Q: What does rVV10 give for a 2D sheet of monoclinic HfTaS3Se (Pm) (1-layer-thick film)?
A: The enthalpy of formation is -1.19 eV/atom.

Q: What does DFT (PBEsol) give for LaNiGeN (P4/nmm)?
A: The enthalpy of formation is -0.95 eV/atom.

Q: What does DFT (r2SCAN) give for orthorhombic PdCrO4 (Cmmm)?
A: The enthalpy of formation is -1.30 eV/atom.

Task: estimate the r2SCAN+SOC result for tetragonal silver cadmium iodide (I-42m) (remark: doubtful: it includes the strain energy of another functional's geometry).
Answer: enthalpy of formation -0.61 eV/atom

Q: What does DFT (LDA) give for monoclinic SrMg2I6 (C2/m) (remark: doubtful: it includes the strain energy of another functional's geometry)?
A: The enthalpy of formation is -1.75 eV/atom.

Q: What does DFT (r2SCAN) give for Y2Pt3Al (P63/mmc)?
A: The enthalpy of formation is -1.28 eV/atom.

Q: What does hybrid DFT (HSE06) give for hexagonal LaIrGe (P6_3/mmc) (remark: doubtful: it includes the strain energy of another functional's geometry)?
A: The enthalpy of formation is -0.91 eV/atom.

Task: estimate the DFT (LDA) result for monoclinic Pb6STe4Se (Cm) (remark: doubtful: it includes the strain energy of another functional's geometry).
Answer: enthalpy of formation -0.45 eV/atom

Task: estimate the rVV10 result for monoclinic InGaSe3 (C2/m).
Answer: enthalpy of formation -0.45 eV/atom

Q: What does r2SCAN+D3(BJ)-ATM give for trigonal BaBe2ZnB2O6F2 (P-3)?
A: The enthalpy of formation is -2.96 eV/atom.

Q: What does r2SCAN+D3(BJ) give for monoclinic ordered Mo0.75W0.25Te2 (Pm)?
A: The enthalpy of formation is -0.24 eV/atom.

Q: What does MACE-MPA-0 (machine-learned potential) give for tetragonal ThCuPO (P4/nmm)?
A: The enthalpy of formation is -2.07 eV/atom.

Task: estimate the SevenNet-l3i5 (machine-learned potential) result for Ba3SrTaNbO9 (P3m1).
Answer: enthalpy of formation -2.91 eV/atom

Measurements on ZnSiAs2 (I-42d) find a formation enthalpy of -92.9 kJ/mol.
Task: estimate the PET-OMat-S (machine-learned potential) result for chalcopyrite zinc silicon arsenide.
Answer: enthalpy of formation -0.19 eV/atom

Q: What does DFT (PBEsol) give for NaAgIn2Te4 (I-42m)?
A: The enthalpy of formation is -0.34 eV/atom.

Task: estimate the PET-OMAD-S (machine-learned potential) result for tetragonal BaRuZnP (P4/nmm).
Answer: enthalpy of formation -0.61 eV/atom

Task: estimate the hybrid DFT (HSE06) result for hexagonal Ti3Pt2NiAl3 (P-62m).
Answer: enthalpy of formation -0.90 eV/atom

Q: What does TM give for tetragonal TiVO4 (I4_1md) (remark: doubtful: it includes the strain energy of another functional's geometry)?
A: The enthalpy of formation is -2.76 eV/atom.

Task: estimate the DFT (PBEsol) result for orthorhombic WNiGe (Pnma).
Answer: enthalpy of formation -0.10 eV/atom

Task: estimate the DFT (PBEsol) result for triclinic Hf4Zr3ScAl12 (P1).
Answer: enthalpy of formation -0.46 eV/atom

Q: What does r2SCAN+D3(BJ)-ATM give for tetragonal YCuOSe (P4/nmm)?
A: The enthalpy of formation is -2.22 eV/atom.

Task: estimate the DFT (PBEsol) result for tetragonal ordered Hf2Mo0.5W0.5Si2 (P4/m).
Answer: enthalpy of formation -0.80 eV/atom

Task: estimate the DFT (r2SCAN) result for hexagonal Ti2TaZn6 (P6/mmm).
Answer: enthalpy of formation -0.16 eV/atom

Q: What does SevenNet-l3i5 (machine-learned potential) give for tetragonal Cr3Ru (P4/mmm) (remark: doubtful: it relaxed to a cell whose proportions differ from the given one's by over 8%)?
A: The enthalpy of formation is 0.00 eV/atom.